First-principles data

[HSE] m-ZrO2, complex of Zr-site Ca and O-site C, charge -1, spin 1/2, on the O site with 3 Zr at a mean 2.09 Å, about C1 symmetry, nucleus: Zr with 6 O at 2.05 to 2.31 Å and 1 C at 2.25 Å, 2.25 Å from the atom with the most spin (remark: the sign means little, as η is near 1): quadrupole coupling eQVzz/h of ⁹¹Zr = -27.8 MHz, field-gradient asymmetry η = 0.96
[DD-PBE0 on HSE06 geometries] HfZrO4 [Pc], W on Hf's site next to a vacancy of O, polar orthorhombic phase, Hf and Zr in alternate (001) planes, charge +1, spin 1/2, on the O site with 2 Hf and 2 Zr at a mean 2.19 Å, about C1 symmetry, nucleus: Zr with 7 O at 2.02 to 2.27 Å, 3.44 Å from the atom with the most spin (remark: not checked against measurements; the sign means little, as η is near 1): quadrupole coupling eQVzz/h of ⁹¹Zr = -20.0 MHz